Calculated properties

- Nb2O7Sn2 (No. 12): r2SCAN meta-GGA distance to the convex hull 100 meV atom⁻¹, cohesion energy 5.84 eV/atom, mass density 5.66 g/cc, ΔEf with SOC -2.266 eV/atom